| compound | system | theory | remark | Bader net atomic charge of the reacting O at the saddle point [e] | Bader net atomic charge of the reacting H at the saddle point [e] | Bader net atomic charge of the reacting Ru at the saddle point [e] | Bader net atomic charge of the reacting C at the saddle point [e] |
|---|---|---|---|---|---|---|---|
| methylated a-SiO$_{2}$ representing SiOCH, with surface densities of 2.8 nm⁻² for Si-CH$_{3}$ and 1.4 nm⁻² for OH | reaction O-H* + Ru(C6H6)(chd) → O-Ru(C6H6)(chd·H)* (Ru(C6H6)(chd) = (benzene)(1,3-cyclohexadiene)ruthenium), 1.45 nm² cell | r2SCAN+rVV10 | one patch of a glass that a learned potential made; the slab may have a lower form | -1.58 | 0.12 | 0.84 | -0.05 |